First-principles data

At the rev-vdW-DF2 level, SnZnS2 (Cm) (remark: doubtful: it includes the strain energy of another functional's geometry) shows an energy of formation of -0.56 eV per atom.